First-principles data

indium aluminum nitride (InAlN2) [Cm] (uniaxially strained by +3.6% along [010], zero transverse strain) was studied in GGA-PBE, where its orientationally averaged effective hole mass (harmonic average) equals 0.387 mₑ, its E(ε) − E(0) equals 13.00 meV/atom and its uniaxial stress (tension positive) equals 8.729 GPa. Within LDA, Sc2GeHfO7 [Cm] is found to have an electron band mass of 1.60 mₑ. zinc-blende GaN [F-43m] (+2% biaxial strain in the (110) plane) was studied in r²SCAN, where its orientationally averaged effective hole mass (harmonic average) equals 0.365 mₑ, its E(ε) − E(0) equals 11.82 meV/atom and its average in-plane stress (tensile positive) equals 8.138 GPa. In experiments on unstrained GaN (hexagonal, P63mc), the hole mass is 0.8 m_e (300 K). Within PET-OMat-S (machine-learned potential), GeSi11 [R3] is found to have a compression modulus of 85 GPa. Within HSE06+D3(BJ), indium copper oxide (InCu7O4) [C2/m] ((001) plane strained biaxially by -2%) is found to have a calculated direct gap E_g,dir of 1.291 eV. iron cobalt fluoride (FeCoF4) [Cmmm] (uniaxially strained by -2.4% along [010], zero transverse strain) was studied in SCAN, where its maximum site-projected spin moment equals 3.689 μB. Within vdW-DF-C09, barium zirconium lead oxide (Ba2ZrPbO6) [P4/mmm] ((110) plane strained biaxially by -0.5%) is found to have a calculated VBM–CBM gap of 1.12 eV. hexagonal close-packed ruthenium ((10-10) plane strained biaxially by +1.5%) was studied in r²SCAN, where its DOS within ~0.2 eV of E_F equals 0.817 states/eV per atom, its Fermi velocity averaged over the Fermi surface equals 6.488 10⁵ m/s, its E(ε) − E(0) equals 12.95 meV/atom and its average in-plane stress (tensile positive) equals 10.03 GPa. anatase-type zirconia [I41/amd] (ε_[001] = -1.5%, uniaxial) was studied in GW (G₀W₀@PBEsol), where its calculated VBM–CBM gap equals 5.66 eV. Experiment gives unstrained ZrO2 (phase not stated) a band gap of 5.8 eV. Within GW (G₀W₀@PBE), BaPbHf2O6 [Cm] (remark: doubtful: the step to a band edge, which was taken from another method's bands, may not hold here) is found to have a calculated VBM–CBM gap of 4.45 eV. Within MACE-MPA-0 (machine-learned potential), PtNi2TeO6 [R3] (ε_[11-20] = -2.4%, uniaxial) is found to have an E(ε) − E(0) of 2.768 meV/atom and a uniaxial stress (tension positive) of -3.080 GPa. Within B3PW91, cadmium mercury sulfide (Cd2HgS3) [Imm2] is found to have a calculated direct gap E_g,dir of 1.584 eV.